RPBE predicts that a 5-atom Ru cluster on bare RuAl(110) (unreacted with the surface) (remark: the same calculation in r2SCAN+rVV10 missed its lab check) has an energy of the heaped or upright form less the flat-lying form of 0.81 eV. RPBE gives a 5-atom Ag cluster on bare θ-TaN(0001), ending in Ta (unreacted with the surface) (remark: the same calculation in r2SCAN+rVV10 missed its lab check) an energy of the heaped or upright form less the flat-lying form of 0.79 eV. PBEsol gives 3-atom tungsten cluster on an unsupported MoS2 monolayer with one out of 16 upper-layer S atoms missing (adsorbed without reacting with the surface) (remark: the same calculation in r2SCAN+rVV10 missed its lab check; rests on an intact structure that is metastable against reacting with the surface; the flat form isn't level) an energy of the heaped or upright form less the flat-lying form of 0.77 eV. PBEsol gives Mn_6/TiN(111)-Ti (clean surface, Ti-terminated) (adsorbed without reacting with the surface) (remark: the same calculation in r2SCAN+rVV10 missed its lab check; a larger cell may hold a lower, longer shape; the slab's magnetism may be an artefact) an energy of the heaped or upright form less the flat-lying form of 1.12 eV. PBEsol predicts that 4-atom Al cluster on α-cristobalite SiO2(101) with 4.9 F per 100 Å² (adsorbed without reacting with the surface) (remark: the same calculation in r2SCAN+rVV10 missed its lab check; rests on an intact structure that is metastable against reacting with the surface) has an energy of the heaped or upright form less the flat-lying form of 0.03 eV. RPBE gives a 6-atom Sn cluster on Ta(110) (unreacted with the surface) (remark: the same calculation in r2SCAN+rVV10 missed its lab check) an energy of the heaped or upright form less the flat-lying form of 0.95 eV. RPBE gives Cu5 cluster on Cu(100) (adsorbed without reacting with the surface) (remark: the same calculation in r2SCAN+rVV10 missed its lab check; a larger cell may hold a lower, longer shape) an energy of the heaped or upright form less the flat-lying form of 0.40 eV. PBEsol gives a 5-atom Mo cluster on bare WC(0001), ending in W (unreacted with the surface) (remark: the same calculation in r2SCAN+rVV10 missed its lab check) an energy of the heaped or upright form less the flat-lying form of 1.23 eV. r²SCAN+rVV10 predicts that a 4-atom Cu cluster on 4H-SiC(0001), with one H on each top Si atom (unreacted with the surface) (remark: this method missed its lab check; rests on an intact structure that is metastable against reacting with the surface; the heaped form may be barely stable, or a saddle) has an energy of the heaped or upright form less the flat-lying form of 0.13 eV. RPBE gives Co_6/(2×2)-O/Ru(0001) (θ_O = 0.25 ML, O at hcp sites) (adsorbed without reacting with the surface) (remark: the same calculation in r2SCAN+rVV10 missed its lab check; a much lower form may have been missed; a larger cell may hold a lower, longer shape; rests on an intact structure that is metastable against reacting with the surface) an energy of the heaped or upright form less the flat-lying form of -0.04 eV. PBEsol predicts that a 3-atom Ag cluster on bare Ge(100), with buckled dimers (p(2×2)) (unreacted with the surface) (remark: the same calculation in r2SCAN+rVV10 missed its lab check; may include a change of the surface itself; an atom lies within the surface) has an energy of the heaped or upright form less the flat-lying form of 0.70 eV. PBEsol gives Cu4 adsorbed on clean wurtzite ZnO(10-10) (adsorbed without reacting with the surface) (remark: the same calculation in r2SCAN+rVV10 missed its lab check; the flat form isn't level) an energy of the heaped or upright form less the flat-lying form of 0.49 eV. r²SCAN+rVV10 predicts that cluster of 3 In atoms on W(110) (adsorbed without reacting with the surface) (remark: this method missed its lab check) has an energy of the heaped or upright form less the flat-lying form of 1.36 eV. RPBE gives cluster of 4 Al atoms on Ir(111) (adsorbed without reacting with the surface) (remark: the same calculation in r2SCAN+rVV10 missed its lab check) an energy of the heaped or upright form less the flat-lying form of 1.39 eV. rev-vdW-DF2 gives Fe_5 cluster supported on a WSe2 monolayer (adsorbed without reacting with the surface) (remark: the same calculation in r2SCAN+rVV10 missed its lab check) an energy of the heaped or upright form less the flat-lying form of -0.98 eV. HSE06+D3(BJ)//r²SCAN+rVV10 predicts that 2-atom Ir nanocluster on adsorbate-free beta-Si3N4(0001) (adsorbed without reacting with the surface) (remark: the same calculation in r2SCAN+rVV10 missed its lab check; the surface is metastable, as it has a lower form) has an energy of the heaped or upright form less the flat-lying form of 4.03 eV. r²SCAN+rVV10 gives a 3-atom Al cluster on hydroxylated α-Al2O3(0001), with 15.3 bridging OH per nm² (unreacted with the surface) (remark: this method missed its lab check; may include a change of the surface itself; rests on an intact structure that is metastable against reacting with the surface) an energy of the heaped or upright form less the flat-lying form of -1.13 eV. rev-vdW-DF2 gives a cluster of 4 W atoms on the bare AlN(10-10) surface (adsorbed without reacting with the surface) (remark: the same calculation in r2SCAN+rVV10 missed its lab check) an energy of the heaped or upright form less the flat-lying form of 0.34 eV. PBEsol gives Mo_6 cluster supported on a WS2 monolayer (adsorbed without reacting with the surface) (remark: the same calculation in r2SCAN+rVV10 missed its lab check) an energy of the heaped or upright form less the flat-lying form of -2.90 eV. r²SCAN+rVV10 gives a 4-atom cobalt nucleus on the clean monoclinic HfO2(-111) surface (adsorbed without reacting with the surface) (remark: this method missed its lab check) an energy of the heaped or upright form less the flat-lying form of 0.19 eV. r²SCAN+rVV10 predicts that Al_3 on bare Si(100)-p(2×2) with tilted (buckled) dimers (adsorbed without reacting with the surface) (remark: this method missed its lab check) has an energy of the heaped or upright form less the flat-lying form of 1.86 eV. RPBE gives cluster of 3 Rh atoms on Pt(111) (adsorbed without reacting with the surface) (remark: the same calculation in r2SCAN+rVV10 missed its lab check; the heaped form may be barely stable, or a saddle; its magnetic state differs between methods) an energy of the heaped or upright form less the flat-lying form of 1.59 eV. PBEsol gives a 4-atom Bi cluster on bare tetragonal W2N(001), of the β-Mo2N type (unreacted with the surface) (remark: the same calculation in r2SCAN+rVV10 missed its lab check; the surface is metastable, as it has a lower form) an energy of the heaped or upright form less the flat-lying form of 3.43 eV. RPBE predicts that cluster of 2 Ir atoms on Rh(111) (adsorbed without reacting with the surface) (remark: the same calculation in r2SCAN+rVV10 missed its lab check) has an energy of the heaped or upright form less the flat-lying form of 1.57 eV.